First-principles data

crystal; symmetry; functional; energy relative to the C2 order [meV/atom]
InScSi2O7; C2/m; DFT (PBEsol); -1.729